C-type Y2O3, defect pair of an O vacancy defect and a F-for-O substitution (Vac_O–F_O), charge 0, spin 1/2, about C1 symmetry, nucleus: Y with 6 O at 2.26 to 2.34 Å, 3.75 Å from the atom with the most spin / r2SCAN on HSE06 geometries (remark: hardly checked against measurements for such a metal; the orbital term is left out, and may be large; the isotropic part lacks core polarization) / ⁸⁹Y isotropic hyperfine coupling constant -10.7 MHz / Y-89 axial HFCC b (A∥ = a_iso + 2b) -0.92 MHz